Simulation summary

a-InZnO (In:Zn = 1:2), 15 O atoms (those within 4 Å of the defect) at an O vacancy holding two H (charge 0; as two H on metals; the missing O was bonded to 2 In and 2 Zn; nearest metals Zn at 1.9 Å, In at 2.4 Å, Zn at 2.6 Å, In at 2.8 Å and Zn at 3.0 Å) by r²SCAN (remark: not checked against measurements; a learned potential made the glass) -> site-averaged initial-state O 1s CLBE shift relative to the same sites without the defect 0.00 eV
amorphous In-Ga-Zn oxide (In:Ga:Zn = 1:2:1), 10 O atoms (those within 4 Å of the defect) at an O vacancy (charge +2; the missing O was bonded to 1 In, 1 Ga and 2 Zn; nearest metals Ga at 2.5 Å, In at 2.6 Å, Zn at 2.6 Å, Zn at 3.4 Å and Ga at 3.5 Å) by r²SCAN (remark: not checked against measurements; a learned potential made the glass; without the cell's charged background, about 0.2 eV higher per unit of positive charge) -> site-averaged initial-state O 1s CLBE shift relative to the same sites without the defect 0.38 eV
amorphous In-Ga-Zn oxide (In:Ga:Zn = 2:3:1), 13 O atoms (those within 4 Å of the defect) at interstitial H (charge -1; as H on metal; nearest metals Ga at 1.9 Å, In at 1.9 Å, Ga at 3.0 Å, Ga at 3.2 Å and Ga at 3.3 Å) by r²SCAN (remark: not checked against measurements; a learned potential made the glass; usually not the lowest form at this charge; without the cell's charged background, about 0.2 eV higher per unit of positive charge) -> site-averaged initial-state O 1s CLBE shift relative to the same sites without the defect -0.22 eV
amorphous Ga-Zn oxide (Ga:Zn = 1:1), 17 non-hydroxyl O atoms (those within 4 Å of the defect) at an O vacancy holding two H (charge +2; as one H on metal and a hydroxyl; the missing O was bonded to 1 Ga and 2 Zn; nearest metals Ga at 1.7 Å, Zn at 2.1 Å, Zn at 2.1 Å, Zn at 2.9 Å and Zn at 3.8 Å) by r²SCAN (remark: not checked against measurements; a learned potential made the glass; without the cell's charged background, about 0.2 eV higher per unit of positive charge) -> site-averaged initial-state O 1s CLBE shift relative to the same sites without the defect 0.31 eV